dissociative attachment Pd(NH2)(CH3COCHCOCH3) + e⁻ → Pd(NH2) + CH3COCHCOCH3⁻ in the gas phase, acac: acetylacetonato
functional: ωB97M-V//ωB97X-D3(BJ)
remark: not checked against measurements
thermodynamic energy threshold E_thr at 0 K: 0.05 eV

clean Mo(110), band of the symmetric C-H stretch of CH3 bonded to Ga (one mode per cell) at the reacting site after the step GaMe3 → GaMe2* + Me*, slab model with a cell area of 1.1 nm²
functional: DFT-PBEsol
remark: the product may have lower forms
average bond length for the stretching mode: 1.102 Å

amorphous Ga-Zn oxide (Ga:Zn = 1:2), Zn atom (bonded to 5 O; 2.94 Å from the defect) at an O vacancy holding two H (charge +2; as one H on metal and a hydroxyl; the missing O was bonded to 4 Zn; nearest metals Zn at 1.8 Å, Zn at 1.9 Å, Zn at 2.1 Å, Zn at 2.4 Å and Zn at 3.4 Å)
functional: DFT-r2SCAN
remark: such values missed their lab check; a learned potential made the glass
C_Q (e²qQ/h) of ⁶⁷Zn: 13.1 MHz
EFG asymmetry parameter η: 0.46

quartz (silicon dioxide) (space group P3_221), H–Ge defect pair (H_i–Ge_Si), overall spin moment 0 μB when the defect charge is +1, 1 μB when it is 0
functional: DFT-r2SCAN
remark: it has rearranged away from the named sites; one charge is never the lowest (negative U); one vibration describes it poorly; the carrier changes its orbital on the way; such barriers missed their lab check, and real ones can be far lower
classical hole capture barrier at charge 0 from the configuration coordinate diagram: 0.31 eV